Computed values

Calculations on the W + Bi system (two neutral atoms in free space) (lowest-lying state found, measured from the free-atom dissociation limit) with scalar-relativistic LDA (remark: not checked against measurements) yield an interatomic potential at 1 Å of 354.3 eV and an interatomic potential at 1.1 Å of 227.2 eV. With HSE06-D3(BJ)//r²SCAN+rVV10, we obtain for the reaction N-H* + MoO2Cl2 → N-MoO2Cl* + HCl at a full inhibitor layer of HCOOH (bound by HCOOH + NH2* → CHO2* + NH3; 4.3 per nm²) on amorphous Si3N4, surface groups: 4.3 NH2/nm² + 4.3 NH/nm² (cell footprint 1.16 nm²) (remark: not checked against measurements; its edge-sharing tetrahedra may be unusually reactive; one patch of a glass that a learned potential made; the separated products may be too high; the slab has a lower form) an overall energy change of reaction from isolated reactants to isolated products of -0.21 eV. With r2SCAN meta-GGA, we obtain for oxygen vacancy in amorphous In–Ga–Zn–O (In:Ga:Zn = 5:1:6) (162-atom model no. 2) (remark: a learned potential made the glass; not checked against measurements) a mean energy over all O sites relative to the most stable form found, charge +2, each only locally relaxed of 1.42 eV and a σ(E) across all O sites, charge state +2, local relaxation only of 0.60 eV. Calculations on a C atom (in C6H16NSi; bonded to 3 H and C; one of 2 alike) of the adsorbed product of the step O-H* + SiMe3(NEt2) → O-SiMe2(NEt2)* + CH4 on amorphous SiO2 with 4.1 OH per nm² (coverage 0.69 per nm²) with r²SCAN+rVV10 (remark: one small patch, and a learned potential made the glass; the surface is metastable, as it has a lower form; the product may have lower forms) yield a C–H bond length of 1.09 Å, a bond distance R(C–C) of 1.52 Å and a height along the surface normal, measured from the adsorbate-free slab's topmost heavy atom of -0.5 Å.